When WMoIrO9 [P4mm] (at 6 GPa) is calculated with LDA (remark: doubtful: the average over energy may be far from the value at the Fermi level itself, and can even change the other way), the near-Fermi-level density of states (DOS, window half-width ≈ 0.4 eV) is 0.285 states/eV per atom.

We ran vdW-DF-C09 on Rh2P [Pnma] (with the lattice vectors of Co2P) and found that its near-Fermi-level density of states (DOS, window half-width ≈ 0.4 eV) is 0.438 states/eV per atom.

We ran rVV10 on InAuS [Pma2] and found that its near-Fermi-level density of states (DOS, window half-width ≈ 0.4 eV) is 0.153 states/eV per atom.

When AuVO2 [R-3m] (spin-polarized, FM) is calculated with LDA, the near-Fermi-level density of states (DOS, window half-width ≈ 0.4 eV) is 0.519 states/eV per atom, the spin polarization near the Fermi level is 49.60 % and the largest local spin magnetic moment μ_spin is 0.910 μ_B.

When ZrW5N6 [P-31m] (+1% uniaxial strain along [1-100], other dimensions held) is calculated with PW91, the near-Fermi-level density of states (DOS, window half-width ≈ 0.4 eV) is 0.440 states/eV per atom.

When PtPdSi2 [Pmn21] is calculated with LDA, the near-Fermi-level density of states (DOS, window half-width ≈ 0.4 eV) is 0.265 states/eV per atom.

When Ta2NbPS10 [Pmm2] (at 0.5 GPa) is calculated with LDA (remark: doubtful: the cell's symmetry or starting geometry may have kept it from a lower structure), the near-Fermi-level density of states (DOS, window half-width ≈ 0.4 eV) is 0.424 states/eV per atom.

We ran PBE+D3(BJ) on TaPt3Se8 [P2/m] and found that its near-Fermi-level density of states (DOS, window half-width ≈ 0.4 eV) is 0.364 states/eV per atom.